DFT results

compound	space group	system	theory	remark	result
orthorhombic GaSF	Pnnm	2D sheet, 2-layer-thick film	HSE06+BSE	-	exciton binding energy (lowest direct state) 0.850 eV; energy of the first bright exciton 4.172 eV
BaMgBiH	P4/nmm	(100) surface, 4.7 Å film	HSE06+BSE	-	exciton binding energy (lowest direct state) 0.691 eV; energy of the first bright exciton 0.921 eV
trigonal IrSF	P3m1	2D sheet, 2-layer-thick film	HSE06+BSE	-	exciton binding energy (lowest direct state) 0.546 eV; energy of the first bright exciton 1.965 eV
Li3Al2GaO6	C2/m	-	G0W0+BSE	-	exciton binding energy (lowest direct state) 0.608 eV; energy of the first bright exciton 7.352 eV; real part of the complex refractive index at 589 nm with excitonic effects 1.802
Cs2I3Br	Cm	-	HSE06+BSE	-	exciton binding energy (lowest direct state) 1.657 eV; energy of the first bright exciton 2.009 eV
orthorhombic ScSCl	Pmmn	2D sheet, 1-layer slab	G0W0+BSE	-	exciton binding energy (lowest direct state) 0.930 eV; energy of the first bright exciton 3.734 eV
orthorhombic Fr2NiH3F	Fmm2	-	HSE06+BSE	-	exciton binding energy (lowest direct state) 2.990 eV; energy of the first bright exciton 2.150 eV
monoclinic Sr2WO5	C2	-	HSE06+BSE	-	exciton binding energy (lowest direct state) 1.906 eV; energy of the first bright exciton 3.515 eV; real part of the complex refractive index at 589 nm with excitonic effects 1.980
monoclinic Ge2SnClF7	Cm	-	HSE06+BSE	-	exciton binding energy (lowest direct state) 1.181 eV; energy of the first bright exciton 3.379 eV; real part of the complex refractive index at 589 nm with excitonic effects 1.903
rhombohedral TaSe2H	R3m	2D sheet, 1-layer slab	HSE06+BSE	-	exciton binding energy (lowest direct state) 0.543 eV
TlLaCu2Cl6	R-3	-	HSE06+BSE	doubtful	exciton binding energy (lowest direct state) 1.201 eV; energy of the first bright exciton 3.207 eV; lowest photon energy hν with α ≥ 10 μm⁻¹ 3.182 eV; reflectance R at λ = 589 nm 10.08 %; refractive index at a wavelength of 589 nm 1.930
monoclinic AsP	P2/m	2D sheet, 1-layer slab	HSE06+BSE	-	exciton binding energy (lowest direct state) 0.689 eV; energy of the first bright exciton 1.981 eV